compound, case, functional, remark, result
amorphous indium-zinc oxide (2:1 In:Zn), "In atom (bonded to 6 O at 2.06 to 2.53 Å), defect-free, quenched sample 7", LAK on r2SCAN geometries, "such values missed their lab check, which had only other elements; a learned potential made the glass", ¹¹⁵In C_Q -267 MHz
stepped Rh(211) with one Rh atom at a depth of 4.5 Å replaced by Pd, -, BEEF-vdW on rescaled rev-vdW-DF2 geometries, the same calculation in rev-vdW-DF2 missed its lab check on pure metals, E_f(Pd_Rh) with respect to solid Pd and Rh 0.32 eV
"thermal ALD of Ir on Ir(211) from Ir(hfac)(CO)2, then N2H4", "doses: 10 Pa for 2 s then 100 Pa for 10 s, with 5 s purges, hfac: hexafluoroacetylacetonate", a mean-field microkinetic model on rev-vdW-DF2 (worse than guessing on published processes), "this model missed its lab check; every site acts as a step edge in the model; the precursor already loosens a ligand as it lands; the model has no sink for the precursor's carbon, so any that stays limits growth; self-limited growth, with solid C favoured", net Ir loading per cycle at T = 200 °C 0.55 atoms/nm²; net Ir loading per cycle at T = 300 °C 2.3 atoms/nm²
a-InGaZnO (In:Ga:Zn = 1:4:1), "H atom (neighbours Ga at 1.55 Å (which has 3 O); nearest O at 2.55 and 2.60 Å) at an O vacancy holding two H (charge 0; as two H on metals; the missing O was bonded to 2 Ga and 1 Zn; nearest metals Ga at 1.8 Å, Ga at 2.4 Å, Zn at 2.6 Å, Ga at 3.0 Å and Ga at 3.6 Å)", LAK on r2SCAN geometries, "such values missed their lab check, which had only other elements; a learned potential made the glass; includes a lasting rearrangement of the glass", electric quadrupole coupling constant C_Q of the ²H nucleus 0.082 MHz; EFG tensor asymmetry 0.06